Formula, Symmetry, Functional, Calculated direct band gap [eV]
MgSO4, "Pmn2_1, No. 31", r2SCAN, 6.895